Calculated properties

formula, space group, case, theory, remark, density of states within about 0.4 eV of the Fermi level [states/eV per atom]
Ga₄Zn₃Mg₂, Fmmm, "Cu_Ga, sublattice concentration 1/16", BEEF-vdW, -, 0.329
fcc copper, -, "Rh_Cu, sublattice concentration 1/27", PBEsol, doubtful, 0.299
Sc3Pd2Zn7, C2/m, -, HSE12s, -, 0.547
theta-CuAl₂, I4/mcm, "vanadium-for-Cu substitution, V doping level: 25%", HSE06, -, 0.412
Cu₉PdRh₂, P4/mmm, "Ni_Cu (site 3 of 4), sublattice concentration 1/36", HSE06, -, 0.434
Ni3GaB, R-3m, -, r2SCAN+rVV10, -, 0.526
fluorite-type PtSn2, Fm-3m, "Au substituting for Pt, 1 in 8", LDA, -, 0.383
Ti2Ag, I4/mmm, "Bi substituting for Ag, 1 in 9", LDA, -, 0.934
ZnNiY₂, Fm3̄m, "Cu_Ni, Cu doping level: 25%", HSEsol, -, 0.532
PtHf₂Ge₂, C2/m, "Fe_Pt, Fe doping level: 25%", rev-vdW-DF2, -, 0.479
Al₅Ga, P6̄m2, -, MS-B86bl, -, 0.374
PbScBa₂O₆, Fm3̄m, "V_Sc⁰, supercell of 40 atoms", r2SCAN+SOC, "doubtful: the average over energy may be far from the value at the Fermi level itself, and can even change the other way", 0.848